{"formula": "rhombohedral BiInP2S6", "sg": "No. 146", "xc": "DFT (r2SCAN)", "net moment [μB per atom]": 0.00}
{"formula": "rhombohedral KBa3Hf2Nb2O12", "sg": "No. 166", "xc": "r2SCAN+rVV10", "bulk modulus [GPa]": 183}
{"formula": "orthorhombic Ba3Cu2O5", "sg": "No. 71", "xc": "r2SCAN+U", "volume [Å³ per atom]": 16.3}
{"formula": "Ru2ZrGe", "sg": "Fm-3m", "xc": "DFT (r2SCAN)", "bulk modulus [GPa]": 223}